First-principles data

We ran HSE06 on Mn2S3O12 [P21/c] and found that its largest sphere-integrated Mn moment magnitude is 3.36 Bohr magnetons.
When Al2K3Sb3 [Cmcm] is calculated with r2SCAN+rVV10, the m*_DOS (electrons) is 0.72 m0, the effective density of states in the conduction band at 300 K is 1.5e+19 cm⁻³, the energy separation between the two lowest conduction bands is 0.93 eV, the valence-band hole effective mass is 0.64 m0, the mdh* is 0.83 m0 and the effective valence band density of states (300 K) is 1.9e+19 cm⁻³.
When Ca6HfO8 [Fm-3m] is calculated with r2SCAN, the band gap pressure coefficient is 1.3 meV/GPa, the calculated dE_g/d ln V is -0.14 eV, the calculated logarithmic volume derivative of the minimum direct bandgap is -0.14 eV and the bulk modulus (K) is 109 GPa.
We ran HSE06 on Sr2BiIrO6 [P21/c] and found that its calculated direct gap Eg^dir is 1.03 eV.
When Ru2MgBaGe2 [P4mm] is calculated with r2SCAN, the per-atom electron population of the occupied Ba(5p) states is 5.9, the band center ε_5p − EF of occupied Ba states is -13.43 eV, the per-atom electron population of the occupied Ru(4d) states is 7.7, the band center ε_4d − EF of occupied Ru states is -2.07 eV, the per-atom electron population of the occupied Ge(4s) states is 1.5 and the band center ε_4s − EF of occupied Ge states is -8.76 eV.
We ran r2SCAN+rVV10 on La8As3PSe4 [R-3m] and found that its dip position in the reflection spectrum is 390 nm and its reflectance R(λ_dip) is 24 %.
When LaGdZn6Si3 [P-6] is calculated with r2SCAN, the Zn–Si nearest-neighbor distance is 2.45 Å, the Gd–Si nearest-neighbor distance is 3.09 Å and the La–Si nearest-neighbor distance is 3.14 Å.
We ran r2SCAN on ThCr2Si2-type Pd2SrSb2 and found that its density of states at the Fermi level is 0.36 per eV per atom.